Simulation summary

Compound	Space group	System	Functional	Remark	Result	measured
ferroelectric LiTaO<sub>3</sub>	R3c, #161	-	HSE	-	theoretical widest gap near the Fermi level 5.414 eV; theoretical gap between filled and empty levels 5.414 eV	band gap = 4.8 eV
monoclinic MgHg<sub>3</sub>Zn<sub>2</sub>S<sub>6</sub>	Cm, #8	Ga<sub>Zn</sub> (site 1 of 2), sublattice concentration 1/6	HSE	-	theoretical widest gap near the Fermi level 1.496 eV; theoretical gap between filled and empty levels 0.000 eV	-
MgCdSSe	P3m1	In substituting for Mg (next to 4 Se), 1 in 8	TM	-	theoretical widest gap near the Fermi level 1.529 eV; theoretical gap between filled and empty levels 0.000 eV	-
trigonal Sn<sub>3</sub>Pt<sub>2</sub>S<sub>8</sub>Se<sub>2</sub>	P3m1, #156	-	AK13	-	theoretical widest gap near the Fermi level 1.047 eV; theoretical gap between filled and empty levels 1.047 eV	-
tetragonal Na<sub>5</sub>BrI<sub>4</sub>	I4/mmm, #139	Te<sub>I</sub> (site 2 of 2), sublattice concentration 1/12	GAM	-	theoretical widest gap near the Fermi level 2.396 eV; theoretical gap between filled and empty levels 0.247 eV	-
tetragonal Ga<sub>7</sub>P<sub>2</sub>As<sub>5</sub>	I-4m2, #119	neutral Vac<sub>As</sub> (site 2 of 3), supercell of 28 atoms	HSE	doubtful: a missing or small moment may come from starting with too little spin, or none	theoretical widest gap near the Fermi level 0.339 eV; theoretical gap between filled and empty levels 0.000 eV; net spin moment of the cell 0.000 μB; largest spin moment on one atom 0.000 μB	-
monoclinic AsOF	P2<sub>1</sub>/c, #14	Ge<sub>As</sub>, sublattice concentration 1/8	DD-r2SCANH	doubtful	theoretical widest gap near the Fermi level 4.413 eV	-
trigonal Ge<sub>6</sub>SSe<sub>4</sub>Te	P3m1, #156	neutral Se<sub>Ge</sub> (site 6 of 6), supercell of 48 atoms	PBE0	-	theoretical widest gap near the Fermi level 0.744 eV; theoretical gap between filled and empty levels 0.744 eV; net spin moment of the cell 2 μB; largest spin moment on one atom 0.929 μB	-
tetragonal GeSi<sub>4</sub>C<sub>4</sub>Sn	I-4, #82	Bi<sub>Ge</sub>, sublattice concentration 1/4	HSE	-	theoretical widest gap near the Fermi level 1.315 eV; theoretical gap between filled and empty levels 0.000 eV	-
Gd3TaO7	C2221	-	r²SCAN	-	theoretical widest gap near the Fermi level 3.703 eV; theoretical gap between filled and empty levels 3.703 eV	-
Mg3ZnGe2O8	R-3m	In substituting for Ge, 1 in 4	HSE	-	theoretical widest gap near the Fermi level 3.148 eV; theoretical gap between filled and empty levels 0.000 eV; net spin moment of the cell 1 μB; largest spin moment on one atom 0.230 μB	-
ullmannite-type IrBiSe	-	Sn<sub>Bi</sub>, sublattice concentration 1/8	TASK	-	theoretical widest gap near the Fermi level 0.771 eV; theoretical gap between filled and empty levels 0.000 eV	-
WSTe	-	nanosheet	HSE	-	theoretical widest gap near the Fermi level 1.716 eV; theoretical gap between filled and empty levels 1.716 eV	-
stannite Cu<sub>2</sub>ZnSnS<sub>4</sub>	-	Ru<sub>Sn</sub>, sublattice concentration 1/4	r²SCAN	-	theoretical widest gap near the Fermi level 0.337 eV; theoretical gap between filled and empty levels 0.337 eV	-
rhombohedral ScGa<sub>3</sub>Al<sub>2</sub>N<sub>6</sub>	R3, #146	P<sub>N</sub> (site 2 of 4), sublattice concentration 1/24	HSE	-	theoretical widest gap near the Fermi level 3.695 eV; theoretical gap between filled and empty levels 3.695 eV	-
trigonal Hf<sub>2</sub>Sn<sub>3</sub>S<sub>10</sub>	P-3m1, #164	neutral Vac<sub>S</sub> (site 5 of 5), supercell of 45 atoms	HSE06+D3(BJ)	-	theoretical widest gap near the Fermi level 1.351 eV; theoretical gap between filled and empty levels 1.351 eV	-